Computed values

| Crystal | Symmetry | System | Functional | Remark | Result | experiment |
|---|---|---|---|---|---|---|
| PSU | P4/nmm | - | r2SCAN meta-GGA | - | electronic DOS in a window of about ±0.2 eV centered on the Fermi energy 0.893 states/eV per atom; DOS spin polarization near E_F 72.47 %; largest on-site spin moment 2.207 Bohr magnetons | ordered moment 1.6 μB (ZrSiS type, for U) |
| intermetallic Ta8Ni3Pt | P422 | - | EAM (force field) | - | volume 16 Å^3/atom | - |
| Cl5IRu2 | Amm2 | neutral chlorine vacancy defect (Vac_Cl) (site 3 of 3), simulation box of 32 atoms | r2SCAN meta-GGA | - | electronic DOS in a window of about ±0.4 eV centered on the Fermi energy 0.670 states/eV per atom | - |
| Ba3Sr | P-6m2 | - | HSEsol | - | electronic DOS in a window of about ±0.2 eV centered on the Fermi energy 1.257 states/eV per atom; ⟨v_F⟩ 2.323 10⁵ m/s | - |
| iron indium oxide FeIn2O4 | I41/amd | neutral iron-on-indium antisite defect (Fe_In), simulation box of 28 atoms | r2SCAN meta-GGA | - | mean radial displacement of the defect's first coordination shell (positive outward) -0.035 Å; largest displacement of a host atom 0.085 Å | - |
| Cd5Se4Te(100) | I-4 | d_slab = 9.7 Å | DFT-LDA | - | E_vac − E_CBM 4.8 eV | - |
| Cd8S4SeTe3 | Pm | arsenic replacing sulfur (As_S) (site 2 of 4), site fraction 1/8 | r2SCAN meta-GGA | - | substitution energy 2.0 eV | - |
| intermetallic Ta3Mo | - | (100) surface slab, film thickness ~9 Å, {110}-oriented with respect to the parent cubic axes, V in place of the outermost Mo | r2SCAN meta-GGA | - | work function φ 4.8 eV | - |
| intermetallic Ta3Mo5 | I4mm | - | EAM (force field) | - | compression modulus 237 GPa | - |
| barium scandium gold selenide BaScAuSe3 | P21/m | - | HSE06 hybrid DFT | - | volume 26 Å^3/atom | - |
| Pt13Ag3 | P-6m2 | neutral Ag vacancy (site 1 of 2), 48-atom cell, Pt-rich | BLYP | doubtful: it includes the strain energy of another functional's geometry | formation energy E_f -0.1 eV | - |
| intermetallic MgScGa(110) | F-43m | d_slab = 9.0 Å | DFT (PBEsol) | - | surface energy γ 1.1 J m-2 | - |